{"formula": "Ga2 La1 Zn2", "sg": "No. 44", "xc": "DFT-r2SCAN", "mean atomic volume [Å3/atom]": 19.5}
{"formula": "K3 O3 Tl1", "sg": "No. 14", "xc": "DFT-r2SCAN", "mean atomic volume [Å3/atom]": 20.8}